First-principles data

We ran r²SCAN on Cs2NaRh3F12 [R-3m] and found that its m_e* in the ab plane is 3.2 m₀.

When AgCd2GaTe4 [I-42m] is calculated with r2SCAN+rVV10, the m_e* in the ab plane is 0.099 m₀ and the electron effective mass along c is 0.096 m₀.

We ran r²SCAN on In4Rb2O7 [P-31m, No. 162] and found that its m_e* in the ab plane is 0.27 m₀ and its electron effective mass along c is 0.32 m₀.

When Ti2Sr2SbAsOF2 [I4mm, No. 107] is calculated with r²SCAN, the m_e* in the ab plane is 0.40 m₀.

We ran r2SCAN+rVV10 on PaTl2RbTe4 [P2/m, No. 10] and found that its [101]-direction electron mass is 4.1 m₀ and its effective electron mass in the b direction is 4.6 m₀.

We ran r2SCAN+rVV10 on Cs2IrCl5F [I4mm] and found that its m_e* in the ab plane is 11 m₀ and its electron effective mass along c is 11 m₀.

When CsYGeS4 [P21/m] is calculated with r2SCAN+rVV10, the effective electron mass in the b direction is 0.44 m₀, the electron effective mass along the a axis is 1.0 m₀ and the electron effective mass perpendicular to the ab plane is 41 m₀.

We ran r2SCAN+rVV10 on ScKGeS4 [P21/m, No. 11] and found that its effective electron mass in the b direction is 0.56 m₀, its conduction-band effective mass at 3° from the a axis is 1.3 m₀ and its electron effective mass at 3° from the normal to the ab plane is 22 m₀.

When thoreaulite (Ta2SnO6) is calculated with r²SCAN, the electron effective mass at 6° from the normal to the ab plane is 1.4 m₀, the effective electron mass in the b direction is 2.3 m₀ and the conduction-band effective mass at 6° from the a axis is 6.3 m₀.

When CaMn2O9P2 [Pnma, No. 62] is calculated with r2SCAN+U, the effective electron mass in the b direction is 0.70 m₀ and the electron effective mass along c is 2.1 m₀.

When TlNaGeF6 [P312, No. 149] is calculated with r²SCAN, the m_e* in the ab plane is 0.73 m₀ and the electron effective mass along c is 0.55 m₀.

We ran r2SCAN+rVV10 on TbSeI [Pmmn, No. 59] and found that its electron effective mass along the a axis is 0.46 m₀, its electron effective mass along c is 1.2 m₀ and its effective electron mass in the b direction is 1.5 m₀.

When ReCs5O6 [C2/m, No. 12] is calculated with r²SCAN, the electron effective mass at 12° from the normal to the ab plane is 0.81 m₀, the conduction-band effective mass at 12° from the a axis is 1.0 m₀ and the effective electron mass in the b direction is 1.1 m₀.

When In3Na3GeO8 [R-3m, No. 166] is calculated with r²SCAN, the m_e* in the ab plane is 0.30 m₀ and the electron effective mass along c is 0.43 m₀.

We ran r2SCAN+rVV10 on K3HCl2 [P-3m1] and found that its m_e* in the ab plane is 0.53 m₀ and its electron effective mass along c is 0.43 m₀.

When K2Cu2MnBr6 [C2/m] is calculated with r2SCAN+U+rVV10, the effective electron mass in the b direction is 0.31 m₀, the electron m* at 14° relative to the c axis is 0.50 m₀ and the effective mass of conduction electrons along a direction inclined 14° to the reciprocal lattice vector a* is 0.55 m₀.

We ran r²SCAN on Ce2CaSe2F4 [I4/mmm, No. 139] and found that its m_e* in the ab plane is 0.57 m₀ and its electron effective mass along c is 5.3 m₀.

When ReAlGe [I4mm] is calculated with r²SCAN, the m_e* in the ab plane is 0.49 m₀ and the electron effective mass along c is 0.27 m₀.

When CoRbBr4 [I41/amd, No. 141] is calculated with r2SCAN+U+rVV10, the m_e* in the ab plane is 30 m₀ and the electron effective mass along c is 9.7 m₀.

When Cu(H2PO2)2 [P21/c] is calculated with r2SCAN+rVV10, the effective mass of conduction electrons along a direction inclined 13° to the reciprocal lattice vector a* is 7.0 m₀, the electron m* at 13° relative to the c axis is 8.5 m₀ and the effective electron mass in the b direction is 15 m₀.

When GaK5O4 [Pmmn, No. 59] is calculated with r²SCAN, the electron effective mass along the a axis is 0.43 m₀, the effective electron mass in the b direction is 0.46 m₀ and the electron effective mass along c is 0.50 m₀.

When Y2PmK3S6 [C2/m, No. 12] is calculated with r2SCAN+rVV10, the effective electron mass in the b direction is 0.52 m₀, the electron effective mass along the a axis is 0.52 m₀ and the electron effective mass perpendicular to the ab plane is 0.73 m₀.

When Cu2DyGdO2Se2 [P4mm, No. 99] is calculated with r²SCAN, the m_e* in the ab plane is 0.25 m₀ and the electron effective mass along c is 0.42 m₀.

When MnAs2F12 [P-1, No. 2] is calculated with r2SCAN+U+rVV10, the electron effective mass m* along a direction tilted 11° from the reciprocal axis b* is 0.78 m₀, the conduction-band effective mass at 3° from the a axis is 0.87 m₀ and the electron effective mass at 7° from the normal to the ab plane is 0.97 m₀.